DFT results

Compound; Symmetry; Case; Method; Result
ScRuZn2 intermetallic; I4/mmm, #139; point defect V_Sc[0], Sc-rich limit; DFT-r2SCAN; defect formation enthalpy ΔH_f 3.01 eV
TiV7 intermetallic; R-3m, #166; -; DFT-r2SCAN; "largest atom-resolved magnetic moment 1.06 Bohr magnetons; magnetization 0.00 T; abs((N_↑ − N_↓)/(N_↑ + N_↓)) at E_F 0.00 %"